Calculated properties

[hybrid DFT (HSE06)] TiSi2O6 (C2, no. 5), under an applied pressure of 10 GPa: calculated band gap = 6.23 eV
[DFT (PBE)] SbFeS3 (R3c, no. 161): calculated band gap = 0.00 eV
[DFT (PBEsol)] WSi2 (tungsten disilicide) (Fm-3m, no. 225): calculated band gap = 0.00 eV; vs measured: WSi2 (hexagonal, P6222): band gap 0.4 eV (film, resistivity vs temperature)
[rSCAN] MoSSe, 2D form, under an in-plane biaxial strain of +2%: calculated band gap = 1.23 eV
[hybrid DFT (HSE06)] ZnIn2Se4 (zinc indium selenide) (I-4, no. 82), (001) biaxial strain, ε = +2.25%: calculated band gap = 1.91 eV; vs measured: unstrained ZnIn2Se4 (defect chalcopyrite, I-4): band gap 1.82 eV (298 K)
[DFT (LDA)] GeSiO4 (Pc), +1.5% biaxial strain in the (001) plane: calculated band gap = 4.49 eV
[LDA+U] CrCl3, sheet: calculated band gap = 2.66 eV
[GW (G₀W₀@PBE)] ordered Mg0.75Zn0.25O (Pmmm, no. 47): calculated band gap = 4.97 eV
[HSE06@PBE] OsSb2 (osmium diantimonide) (Pnnm, no. 58): calculated band gap = 0.70 eV; vs measured: band gap 0.2 eV
[rev-vdW-DF2] Ge2Si (Pmn21), -4.5% uniaxial strain along [001]: calculated band gap = 0.00 eV
[hybrid DFT (HSE06)] Pb2FeTaO6 (lead iron tantalate) (Fm-3m, no. 225), ferromagnetic (111) planes stacked antiferromagnetically: calculated band gap = 3.50 eV
[GW (G₀W₀@PBE)] ordered Mg0.5Zn0.5O (P-4m2, no. 115), (001) plane strained biaxially by +2.4%, remaining dimensions unchanged: calculated band gap = 3.35 eV; vs measured: Mg0.5Zn0.5O (alloy): band gap 4.5 eV (film)
[HSE06@PBE] InAlAs2 (P3m1), +3.6% uniaxial strain along [0001], other dimensions held: calculated band gap = 0.76 eV
[hybrid DFT (HSE06)] ordered In0.75Al0.25P0.5Sb0.5 (R3m, no. 160), +1% uniaxial strain parallel to [11-20] (remark: doubtful: the step to a band edge, which was taken from another method's bands, may not hold here): calculated band gap = 0.00 eV
[HSE06@PBE] Sr2AlTaO6 (strontium aluminum tantalate) (P4/mmm, no. 123), (110) biaxial strain, ε = +1.5%: calculated band gap = 3.00 eV
[revPBE] TiSnS4 (P-3m1, no. 164), under an applied pressure of 1 GPa: calculated band gap = 0.16 eV